First-principles data

With DFT (r2SCAN), we obtain for the (112) surface of PrNi2Bi2 (P4/nmm) (no spin) a surface energy of 0.74 J/m2. Calculations on the (1-20) surface of Ca7GaIr16O48 (Cm) with DFT (r2SCAN) yield a surface energy of 0.91 J/m2. With DFT (r2SCAN), we obtain for the (001) surface of Sc2AlSi (scandium aluminum silicide) (Amm2) a surface energy of 1.08 J/m2. With DFT (r2SCAN), we obtain for intermetallic CaRh3 (20-1) (C2/m) a surface energy of 1.60 J/m2. Calculations on intermetallic Sc2RuZn3 (11-20) (R-3m) with DFT (r2SCAN) yield a surface energy of 1.63 J/m2. Calculations on the (001) surface of Hf2ZrAs (hafnium zirconium arsenide) (Cmcm) with DFT (r2SCAN) yield a surface energy of 1.96 J/m2. With DFT (r2SCAN), we obtain for the (11-21) surface of GdMgPd (P-62m) a surface energy of 1.04 J/m2. With DFT (r2SCAN), we obtain for the (100) surface of Hf6Co16Ge7 (Fm-3m) a surface energy of 2.15 J/m2. Calculations on the (100) surface of CuSn2Sb3 (copper tin antimonide) (Cc) with r2SCAN+rVV10 yield a surface energy of 0.61 J/m2. With DFT (r2SCAN), we obtain for the (0001) surface of Ta3C2 (tantalum carbide) (R-3m) a surface energy of 2.83 J/m2. With DFT (r2SCAN), we obtain for the (11-1) surface of CuGa5Se8 (C2) (remark: may be polar) a surface energy of 0.49 J/m2. Calculations on the (210) surface of MoNiB2 (molybdenum nickel boride) (Pnma) (NSP calculation) with DFT (r2SCAN) yield a surface energy of 2.52 J/m2. Calculations on CrB-type NbB (111) with DFT (r2SCAN) yield a surface energy of 3.13 J/m2. Calculations on the (103) surface of LaZn3Si (lanthanum zinc silicide) (I4mm) with DFT-PBEsol yield a surface energy of 1.27 J/m2. With r2SCAN+rVV10, we obtain for HgNa2SiTe4 (10-1) (C2) a surface energy of 0.40 J/m2. Calculations on intermetallic Sr3Rh2Sn7 (010) (Cmmm) with DFT (r2SCAN) yield a surface energy of 0.62 J/m2.